First-principles data

With LAK on r2SCAN geometries, we obtain for an O atom (bonded to 2 In and 1 Ga; 3.87 Å from the defect) at interstitial H (charge -1; as a hydroxyl; nearest metals In at 2.3 Å, Zn at 2.4 Å, In at 2.5 Å, Zn at 2.5 Å and In at 2.7 Å) in amorphous In-Ga-Zn oxide (In:Ga:Zn = 4:1:1) (remark: such values missed their lab check; a learned potential made the glass; it may ionize in a larger cell; metals trap two of the electrons, and in HSE06 such forms are almost never as stable as charge +1) a ¹⁷O quadrupolar coupling constant C_Q of 5.72 MHz. Calculations on ClF3 adsorbed on Si0.5Ge0.5(100) with OH on the Si and H on the Ge of each dimer, on alternate sides of the row (undissociated, 0.82 molecules/nm²) with r2SCAN+rVV10 (remark: not checked against measurements; one random arrangement of the alloy; at best metastable, as a reacted form is lower in r2SCAN+rVV10) yield a ΔE_ads (negative means binding) of -0.85 eV. Calculations on a Zn atom (bonded to 4 O; 2.49 Å from the defect) at interstitial H (charge -1; as H on metal; nearest metals Zn at 1.8 Å, In at 1.9 Å, Zn at 2.5 Å, Ga at 2.8 Å and In at 3.1 Å) in amorphous InGaZnO4 of low density (5.53 g/cm³) with LAK on r2SCAN geometries (remark: such values missed their lab check; a learned potential made the glass; usually not the lowest form at this charge) yield a ⁶⁷Zn NMR quadrupolar coupling parameter C_Q of 22.7 MHz. With scalar-relativistic Hartree-Fock, we obtain for a pair of neutral S and Sb atoms in vacuum (lowest state found, E(AB) − E(A) − E(B)) (remark: not checked against measurements) an energy relative to the separated atoms at R = 2 Å of -0.275 eV and an energy relative to the separated atoms at R = 2.2 Å of -1.076 eV. Calculations on HCl adsorbate on the aluminum-terminated (001) face of θ-CuAl2 with detailed balance with unit sticking on rev-vdW-DF2 (remark: this method missed its lab check on binding energies; some starts fell apart, so it may be short-lived) yield a log10(kd/s⁻¹) for desorption at 200 °C of 11.9, a log10(kd/s⁻¹) for desorption at 300 °C of 12.2 and a log10(kd/s⁻¹) for desorption at 400 °C of 12.4. Calculations on the reaction SiH3CH3(g) → SiH3* + CH3* (dissociative adsorption) at the two atoms of one dimer (bare Ge and bare Ge) on Ge(001)-(2×1):H surface, apart from the reacting sites (in-plane supercell area 2.56 nm²) with r2SCAN+rVV10 (remark: not checked against measurements) yield an adsorption energy before reaction, E(adsorbed) − E(separated) of -0.49 eV and an overall reaction energy, from the separated reactants to the product of -1.57 eV. With RPBE//r2SCAN+rVV10, we obtain for the reaction Ni(THF)* + THF(g) → Ni(THF)2* at a top Ni atom (originally bonded to 5 Cl) on (10-14) facet of NiCl2 (1.44 nm² slab cell) (remark: not checked against measurements) a ligand-uptake reaction energy of 0.92 eV. Calculations on H3PO4-induced Si–O bond scission in Si(CH3)(OH)2–OSi(OH)3 (low-k OSG cluster model) in water (3 additional explicit water molecules, 1 M etchant, associative mechanism) with ωB97M-V/C-PCM//B3LYP-D4 (remark: this method missed its lab check; the change with temperature is unreliable) yield a per-bond log10 TST rate (rate in s⁻¹) for 1 M etchant at T = 80 °C of -2.2 and a per-bond log10 TST rate (rate in s⁻¹) for 1 M etchant at T = 160 °C of -1.6. Calculations on reacted SiHCl3 (split into Cl2Si (on Ru), H (on Ru) and Cl (on Al and Ru)) on pristine RuAl (110) facet (at a coverage of 1.00/nm²) with r2SCAN on r2SCAN+rVV10 geometries (remark: other products may be lower) yield a work function after adsorption of 5.27 eV. With r2SCAN, we obtain for an unsupported nanowire of diameter 0.64 nm with its axis along [0001], made of Os in P63/mmc, No. 194 (10 atoms per unit cell, T = 300 K, transport along the wire axis) (remark: not checked against measurements; magnetic here, unlike the bulk, perhaps spuriously; functionals differ widely on its moments) a ballistic-limit conductance (chemical potential shift Δμ = -0.2 eV) of 6.16 G₀, a ballistic-limit conductance (chemical potential shift Δμ = -0.1 eV) of 6.09 G₀, a ballistic-limit conductance (chemical potential shift Δμ = +0.1 eV) of 5.17 G₀ and a ballistic-limit conductance (chemical potential shift Δμ = +0.2 eV) of 5.74 G₀. Calculations on CCCCC* → CCC* + C2* on Si-terminated C54-TiSi2(111) with rev-vdW-DF2 (remark: not checked against measurements; the surface itself rearranges) yield an energy of reaction with all species adsorbed separately of 0.43 eV. Calculations on a single Ru adatom on Cu(100) under 3% of biaxial compression with r2SCAN+rVV10 (remark: this method missed its lab check on metal adatoms) yield an atomic adsorption energy with respect to the isolated atom (negative means binding) of -3.815 eV. Calculations on nitrogen substituting for oxygen in amorphous indium gallium zinc oxide (In:Ga:Zn = 1:4:1) (first shell of the O site before the defect is introduced: Ga at 1.91 Å, Zn at 1.92 Å, In at 2.44 Å) with HSE06 (relaxed in HSE06) (remark: a learned potential made the glass; not checked against measurements, and a related check on crystals missed; one site in one model) yield a defect correlation energy U_eff of -0.09 eV. With PBEsol on HSE06 geometries, we obtain for substitutional Pd in diamond cubic Si in Fd-3m, No. 227 (charge +1, spin 1/2, about C3v symmetry, nucleus: Si with 3 Si at 2.34 to 2.38 Å and 1 Pd at 2.38 Å, 3.99 Å from the atom with the most spin, mean of 3 alike) (remark: rough, as it's sensitive to the k-mesh; the isotropic part lacks core polarization) a Fermi-contact hyperfine coupling a for silicon-29 of -10.6 MHz and an anisotropic part b of the silicon-29 hyperfine interaction (where A∥ = a + 2b) of -3.31 MHz. Calculations on the C_Sc defect in the topmost plane of the Sc-terminated (010) surface of ScSi (axes c < a < b, C relaxes off the site) with RPBE on rescaled rev-vdW-DF2 geometries (remark: the same calculation in rev-vdW-DF2 missed its lab check on pure metals) yield a C-on-Sc formation energy E_form (chemical potentials: gas-phase CH4 − 2 H2 for C, elemental solid for Sc) of 4.77 eV. Calculations on the reaction Si-CH3 + H2 → Si-H + CH4 of one molecule with one Si-CH3 bond in organosilicate glass (SiCOH) with two methyl groups to three Si (modelled as Si27C18O45H54) (at one 1.83 Å bond picked for a low transition state, with the attacked Si bonded to 3 O and 1 C, and the leaving C to 3 H and 1 Si at angles of 110°, 111° and 113° to the bond) with PBE0-D3(BJ) on r2SCAN+rVV10 geometries (remark: not checked against measurements; the glass is a bond-switching model) yield a pre-reactive complex energy relative to the separated reactants (free molecule and empty glass) of -0.06 eV. Calculations on the etch step (*N)2(*NH)SiCl + HF(g) → (*N)2(*NH)SiF + HCl(g) (HF replacing Cl) on Cl/NH-terminated β-Si3N4(0001) (6.0 Cl/nm², 6.0 NH/nm²) (A_cell = 1.50 nm²) with transition-state theory on HSE06-D3(BJ)//r2SCAN+rVV10 with a ωB97M-V cluster correction (remark: r2SCAN+rVV10 missed its lab check on barriers) yield a common logarithm of the rate in s⁻¹ per empty site for crossing the barrier from the gas at 1 Torr and 25 °C of -25.1, a common logarithm of the rate in s⁻¹ per empty site for crossing the barrier from the gas at 1 Torr and 250 °C of -13.2, a common logarithm of the rate in s⁻¹ per empty site for crossing the barrier from the gas at 1 Torr and 600 °C of -6.8 and a log10 of the elementary-step rate constant in s⁻¹ from the adsorbed state at T = 25 °C of -18.5. With r2SCAN+rVV10//rev-vdW-DF2, we obtain for the decomposition of chemisorbed or physisorbed SiClI2 to surface-bound SiI2 and Cl on Co/Si-terminated CoSi2(110) (remark: not checked against measurements; an adsorbate has partly split) an energy of reaction with all species adsorbed separately of 0.05 eV. With r2SCAN, we obtain for the flat-layered hexagonal phase of ZnO, with out-of-plane buckling not allowed (on a wurtzite-phase (0001) template at 0% epitaxial strain) (remark: not checked against measurements) a lattice parameter a of 3.236 angstrom and a lattice constant c of 4.878 angstrom. Calculations on InHCl⁻ formation by electron attachment to gas-phase InHCl2 with loss of a neutral chlorine atom with CCSD(T)//ωB97X-D3(BJ) (remark: not checked against measurements) yield a thermodynamic energy threshold E_thr at 0 K of 1.69 eV. Calculations on an In-for-Al substitution in zinc-blende AlP in F-43m, No. 216 (zero net charge) with PBEsol (partly with r2SCAN force constants) + T-matrix and Boltzmann transport (remark: the same calculation in r2SCAN missed its lab check) yield a phonon thermal conductivity at room temperature and a defect density of 1 × 10¹⁷ cm⁻³ of 82.1 W/m-K, a phonon heat conductivity for 1 × 10¹⁸ defects per cubic centimetre at room temperature of 78.1 W/m-K, a κ_lat(300 K) at a defect concentration of 1×10¹⁹ cm⁻³ of 64.3 W/m-K, a lattice thermal conductivity at room temperature for a defect concentration of 1 × 10²⁰ cm⁻³ of 39.8 W/m-K and a lattice thermal conductivity κL (300 K, 1e21 defects/cm³) of 15.1 W/m-K. Calculations on an O atom (neighbours Zn at 2.02 Å (which has 4 O), Zn at 2.05 Å (4 O), Zn at 2.11 Å (4 O), In at 2.13 Å (5 O); 2.62 Å from the defect) at an O vacancy (charge 0; the missing O was bonded to 2 In, 1 Ga and 1 Zn; nearest metals In at 1.7 Å, Zn at 1.9 Å, In at 2.5 Å, Ga at 2.6 Å and Zn at 3.5 Å) in amorphous In-Ga-Zn oxide (In:Ga:Zn = 4:2:3) with r2SCAN with half a core hole (remark: such values missed their lab check; a learned potential made the glass; it may ionize in a larger cell) yield a shift in the O K-edge absorption threshold with respect to the same atom without the defect of -0.31 eV and an O K-edge NEXAFS centroid shift referenced to the same atom without the defect of -0.39 eV. Calculations on a short-circuited Al(111)/wurtzite Al0.67Sc0.33N(0001)/Al(111) capacitor (8 cation planes thick, ordered alloy with zigzag chains of the rarer cation, fcc Al strained to fit the film, abrupt single-domain model, with 1/3 N added for each outermost cation at its top interface, polarized toward the top interface, at the interface that the polarization points toward) with r2SCAN+rVV10 (remark: not checked against measurements; an electrode reconstructed) yield an areal density of N(film)–Al(electrode) contacts of 10.9 per nm², a minimum N(film)–Al(electrode) interatomic distance d_min of 1.88 angstrom, an average N–Al contact length (N in the film, Al in the electrode) of 1.89 angstrom, an areal density of Sc(film)–Al(electrode) contacts of 3.6 per nm², a minimum Sc(film)–Al(electrode) interatomic distance d_min of 2.98 angstrom and an average Sc–Al contact length (Sc in the film, Al in the electrode) of 2.98 angstrom. Calculations on ZrO2:Sr (Pca2₁, 6.25% cation-site substitution, 3.12% of O sites vacant for charge balance) ((001) thin film under +2% biaxial strain, one quasirandom Zr30Sr2O62 supercell) with PBEsol (remark: not checked against measurements) yield a one third of the trace of the static dielectric tensor at fixed strain of 29.8, a low-frequency dielectric constant along the growth direction at constant strain of 31.8, an average high-frequency dielectric constant ε∞ of 5.35, a long-axis (a) static dielectric constant, strain-clamped of 25.4, a constant-strain static dielectric constant, b-axis component of 32.1 and a clamped static relative permittivity along the polar axis c of 31.8.